Calculated properties

bixbyite scandium(III) oxide, Sc-vacancy-assisted migration of Sc-site Ge, path: the lowest for long-range travel, charge -2 by HSE06 hybrid DFT (remark: a rival form or path lies close; not checked against measurements) => lowest eigenvalue of the saddle-point elastic dipole tensor relative to the orientation-averaged ground state (positive for lattice expansion) -12.2 eV, intermediate principal value of the saddle-point elastic dipole tensor relative to the orientation-averaged ground state (positive = expansive) -3.1 eV, largest principal value of the saddle-point elastic dipole tensor relative to the orientationally averaged ground-state dipole tensor (positive for lattice expansion) 6.6 eV
H atom adsorbed on Ir(111) at a N precoverage of 3.9 nm⁻², 1.03 nm² cell by r2SCAN+rVV10//rev-vdW-DF2 (remark: the same calculation in rev-vdW-DF2 missed its lab check on clean surfaces) => formation energy w.r.t. H2 gas -0.56 eV, change in adsorption energy relative to the clean surface (positive = weaker binding) 0.06 eV